According to transition-state theory on ωB97M-V//r2SCAN+rVV10 with a CCSD(T) cluster correction, the reaction SiH3* + H* → SiH2* + H2(g) (elimination from an adsorbed fragment; the group's H leaves with the other site's H, and its Si atom bonds to that site) at neighbouring atoms of two dimers in one row (Si-SiH3 and Si-H) on otherwise H-covered Si(001)-2×1 (2.36 nm² cell) (remark: not checked against measurements) has a log10(k/s⁻¹) at 400 °C of -13.2, a log10(k/s⁻¹) at 600 °C of -7.3, a log10(k/s⁻¹) at 800 °C of -3.5 and a log10(k/s⁻¹) at 1000 °C of -1.0.
At the HSE06 on r2SCAN+rVV10 geometries level, the 16-formula-unit anatase TiO₂ cell containing 1 substitutional Al_Ti and 1 interstitial H_i (stress-free P1 structure, lowest-energy arrangement identified) (remark: not checked against measurements) shows a calculated band gap of 3.7 eV.
According to PBE0-D3(BJ)//ωB97X-D3(BJ), the process e⁻ + Te(CF₃)Cl → TeCl + CF₃⁻ (dissociative attachment, gas phase) (remark: not checked against measurements) has a thermochemical threshold at 0 K of 0.48 eV.
According to ωB97X-D3(BJ), gaseous RhMeCl2⁺ (doublet, cation of: dichloro(methyl)rhodium) (remark: a ground state's spin is unsure) has a lowest Hirshfeld atomic spin density among the Cl atoms of 0.10 and a highest Hirshfeld spin population among the chlorine atoms of 0.22.
At the PBE0-D3(BJ)/SMD//B3LYP-D4 with no outer waters level, the aqueous conversion of [Zn(C3H4N2)2(H2O)4]²⁺ (octahedral, singlet, ligand bound by 2 ring N, protonated at ring N ×2) to [Zn(C3H4N2)2(H2O)2]²⁺ (tetrahedral, singlet, ligand bound by 2 ring N, protonated at ring N ×2) (balanced by liquid water; ligand, in any protonation state: pyrazole) (remark: not checked against measurements) shows a standard free energy change ΔG° at 25 °C of 1.1 kJ/mol.
According to optB88-vdW//rev-vdW-DF2, CH₃CH₂I(ads) on Ni(111) (remark: the same calculation in rev-vdW-DF2 missed its lab check on binding energies) has a harmonic Gibbs free energy of adsorption at 10 Pa and 200 °C of 0.09 eV, a harmonic Gibbs free energy of adsorption at 10 Pa and 300 °C of 0.34 eV and a harmonic Gibbs free energy of adsorption at 10 Pa and 400 °C of 0.57 eV.
At the r2SCAN+rVV10 level, tetragonal (P42/nmc) HfO2 with Dy on 18.8% of the cation sites and compensating vacancies on 4.69% of the O sites (stress-free, one quasi-random Hf26Dy6O61 cell) (remark: the tetragonal cell is distorted, and is tetragonal only on average; nearer to cubic than to tetragonal) shows a mean Bader charge on Dy atoms of 2.22 e, a mean Bader charge on Hf atoms of 2.73 e and a mean Bader charge on O atoms of -1.38 e.
At the r2SCAN-D4//ωB97X-D3(BJ) level, the gas-phase dissociative electron attachment e⁻ + Si(allyl)H3 → Si(allyl)H2 + H⁻ (remark: not checked against measurements) shows a thermochemical threshold at 0 K of 3.03 eV.
At the DD-PBE0 level, substitutional F at the O site in a-InGaZnO with In:Ga:Zn = 1:1:4 (site: O, original neighbors: Zn 1.91 Å, Zn 1.95 Å, Zn 1.96 Å, In 2.18 Å, Fermi level: CBM, reference states: ½F₂ and ½O₂) (remark: a learned potential made the glass; not checked against measurements; one site in one model; includes a lasting rearrangement of the glass) shows an energy required to form the defect in charge state -1 of 0.73 eV.
According to optB88-vdW//rev-vdW-DF2, the reaction Ru(C2H4)Cp(CO)2* → RuCp(CO)2* + C2H4* on Ru(10-15) (remark: this method puts whole depositions too far uphill) has a ΔE of reaction with adsorbates at infinite separation of -0.92 eV.
According to B2GP-PLYP-D3(BJ)//ωB97X-D3(BJ), the gas-phase dissociative electron attachment e⁻ + GaMe2(NMe3) → GaMe2⁻ + NMe3 (remark: not checked against measurements) has a thermochemical threshold at 0 K of -0.13 eV.
According to r2SCAN + Landauer transport, the fcc-Cu(111)/melt-quenched-TaN/fcc-Cu(111) stack with a barrier of about 10 Å (mean of 3 small samples, listed from the bottom up, close-packed rows parallel, the two leads aligned) (remark: this method missed its lab check on sharp joins of pure metals; a learned potential made the glass) has an area-normalized resistance of 3.51 fΩ m².
At the r²SCAN level, a Ga atom (bonded to 4 O; 2.88 Å from the defect) at interstitial H (charge -1; as a hydroxyl; nearest metals Ga at 2.4 Å, Ga at 2.5 Å, Ga at 2.7 Å, In at 2.8 Å and Ga at 2.9 Å) in non-crystalline InGaZnO₄ (remark: such values missed their lab check; a learned potential made the glass; it may ionize in a larger cell; metals trap two of the electrons, and in HSE06 such forms are almost never as stable as charge +1; the sign means little, as η is near 1) shows a C_Q(⁷¹Ga) of 18.5 MHz and an electric field gradient asymmetry parameter of 0.90.
According to rev-vdW-DF2, acac adlayer on mixed Ni/Si-terminated NiSi(111) (1.16 nm² cell, acac: acetylacetonate) (remark: a wider cell binds a lone adsorbate more strongly) has an eΦ at an adsorbate coverage of 0.9 per nm² of 4.01 eV and an average Bader charge per adsorbate at a coverage of 0.9 nm⁻² of -1.96 e.
According to PBEsol ΔSCF on r2SCAN+rVV10 geometries, a surface N atom (bonded to 2 H and Al, and to Al of the adsorbate; donating 2 H bonds to N; level with the adsorbate-free surface's top heavy atom) beside the adsorbed product of the step N-H* + AlEt3 → N-AlEt2* + C2H6 on AlN(10-10), with one NH2 on each top Al and one H on each top N (coverage 1.08 per nm²) (remark: its lab check passed, but had no case like this; the product may have lower forms) has a N 1s BE (vs. E_vac of the adsorbate-free surface, one-point calibration to experiment) of 402.51 eV and a N 1s binding energy shift relative to the substrate peak of 1.57 eV.
At the rev-vdW-DF2//r2SCAN+rVV10 level, the reaction O-GaEt2* → O-GaHEt* + CH2=CH2 (β-hydride elimination; following O-H* + GaEt3 → O-GaEt2* + C2H6; the grafted Ga is bonded to one O and one OH of the surface) on α-cristobalite SiO2(101) with 4.9 single silanols per nm² (1.63 nm² cell) (remark: not checked against measurements) shows an activation energy of 1.94 eV and a reverse barrier from the adsorbed products of 0.69 eV.